First-principles data

compound  space group  method  result
AlIn₂As₃  Cmc2₁  r²SCAN+rVV10  energy of formation -0.44 eV per atom
Zr₂HfO₆  Pbca  HSE06 hybrid DFT  calculated band gap 5.26 eV
LiMgAsO4  Pnma  r²SCAN+U  energy of formation -2.27 eV per atom
Al₂SrTe₄  P4/nbm  r²SCAN+rVV10  density 4.68 g/cm³; energy above competing phases -40 meV/atom; cohesive energy 3.76 eV/atom